Simulation summary

OH2Br2 (space group P21) by optB86b-vdW → formation energy -0.6 eV per atom
Cs2Au3P2H (space group R-3m) by r²SCAN+rVV10 → net magnetic moment 0.0 μB per atom
Mn2PtO6 (space group P4_2/mnm) by r2SCAN meta-GGA → density 7.61 g/cm³, energy above competing phases 5 meV/atom, cohesive energy 4.78 eV/atom
Hf2NbO6Br (space group Ama2) by r²SCAN+rVV10 → computed band gap 2.0 eV
alpha-FeMoO4 (space group C2/m) by r²SCAN+U (remark: the magnetic order is undecided) → largest atomic moment 3.45 μB, magnetisation 0.60 T
C14 ErMg2 by GGA-PBE → density 4.68 g/cm³, energy above competing phases -2 meV/atom, states at Fermi level 1.04 per eV per atom
Cs3Sn2O3Br (space group P-3m1) by HSE06 hybrid DFT → computed least direct gap 2.91 eV
Ca2MgMn2As2O2 (space group I-4m2) by r2SCAN meta-GGA → volume 17 Å³ per atom
MgSO3·5H2O (space group P1), no spin by r²SCAN+rVV10 → computed band gap 5.3 eV
CsPdF4 (space group P4/mbm) by r2SCAN meta-GGA → largest atomic moment 0.44 μB, magnetisation 0.00 T, lead of parallel spins over the best other order -28 meV per magnetic atom
KPbNbTcO6 (space group P4mm) by r2SCAN meta-GGA → net magnetic moment 0.0 μB per atom
BaPdF4 (space group I4/mcm) by GGA-PBE → volume 18 Å³ per atom
Sr3AgFe2O8 (space group Pmm2) by r2SCAN meta-GGA → formation energy -2.1 eV per atom
Ca2PI (space group R-3m) by r2SCAN meta-GGA → net magnetic moment 0.0 μB per atom
Li3FeN2 (space group I-42d) by r²SCAN+rVV10 → net magnetic moment 0.0 μB per atom
TmLuS3 (space group R3) by r2SCAN meta-GGA (remark: 4f moments left out) → net magnetic moment 0.0 μB per atom
Cs2TlInF6 (space group C2/m) by r2SCAN meta-GGA → net magnetic moment 0.0 μB per atom
CsBrCl (space group I4/mmm) by r²SCAN+rVV10 → net magnetic moment 0.0 μB per atom
Bi2AcO4I (space group P4/mmm) by r²SCAN+rVV10 → formation energy -2.1 eV per atom
LiLaO2 (space group P3m1) by r2SCAN meta-GGA → formation energy -2.9 eV per atom
PaNiSi (space group P6_3/mmc) by r2SCAN meta-GGA → largest atomic moment 0.35 μB, magnetisation 0.16 T, size of the spin polarisation at Fermi level 23 %, lead of parallel spins over the best other order 13.6 meV per magnetic atom
Y3RuI3 (space group P2_1/m) by HSE06 hybrid DFT → computed band gap 0.1 eV
CaPtIn (space group Pnma) by GGA-PBE → computed band gap 0.0 eV
NbReO2(PO4)2 (space group P-1) by r2SCAN meta-GGA → bulk modulus 81 GPa